Simulation summary

Crystal	Symmetry	Method	Result
MgPdZn2 intermetallic	No. 123	DFT-PBEsol	elastic constant C13 87.04 GPa; elastic constant C33 137.6 GPa; elastic constant C44 63.80 GPa; intraband plasma frequency ωp (isotropic average) 8.367 eV; ωp (basal plane) 8.718 eV; unscreened plasma frequency along c 7.618 eV
YPtP2 (yttrium platinum phosphide)	No. 119	DFT-HSE06	elastic constant C13 103.0 GPa; elastic constant C33 260.3 GPa; elastic constant C44 96.55 GPa; Poisson's ratio (Voigt–Reuss–Hill average) 0.275; longitudinal sound velocity vl (polycrystalline) 5.418 km s⁻¹; aggregate shear-wave velocity VS 3.017 km s⁻¹
Mg4Zn2S3Se3	P3m1	DFT-PBEsol	elastic constant C13 39.66 GPa; elastic constant C33 95.40 GPa; elastic constant C44 15.15 GPa; Poisson's ratio (Voigt–Reuss–Hill average) 0.352; longitudinal sound velocity vl (polycrystalline) 4.938 km s⁻¹; aggregate shear-wave velocity VS 2.361 km s⁻¹
Sc2ZnGeO6	No. 146	DFT-PBEsol	elastic constant C13 83.29 GPa; elastic constant C33 199.4 GPa; elastic constant C44 57.27 GPa; Poisson's ratio (Voigt–Reuss–Hill average) 0.312; longitudinal sound velocity vl (polycrystalline) 6.915 km s⁻¹; aggregate shear-wave velocity VS 3.613 km s⁻¹
Sc2NiAl intermetallic	No. 123	DFT-PBEsol	elastic constant C13 82.29 GPa; elastic constant C33 102.6 GPa; elastic constant C44 63.46 GPa; Poisson's ratio (Voigt–Reuss–Hill average) 0.303; longitudinal sound velocity vl (polycrystalline) 5.975 km s⁻¹; aggregate shear-wave velocity VS 3.178 km s⁻¹
LuCuO2 (lutetium copper oxide)	No. 194	DFT (LDA)	elastic constant C13 116.3 GPa; elastic constant C33 351.3 GPa; elastic constant C44 12.80 GPa; Poisson's ratio (Voigt–Reuss–Hill average) 0.384
InAl2PAs2	No. 119	DFT-PBEsol	elastic constant C13 54.80 GPa; elastic constant C33 99.54 GPa; elastic constant C44 45.97 GPa; Poisson's ratio (Voigt–Reuss–Hill average) 0.284; HV (empirical estimate) 5.398 GPa; longitudinal sound velocity vl (polycrystalline) 5.382 km s⁻¹
MgCdZnTeO6	R3	DFT-PBEsol	elastic constant C13 80.22 GPa; elastic constant C33 184.2 GPa; elastic constant C44 54.13 GPa; Poisson's ratio (Voigt–Reuss–Hill average) 0.302; longitudinal sound velocity vl (polycrystalline) 5.986 km s⁻¹; aggregate shear-wave velocity VS 3.188 km s⁻¹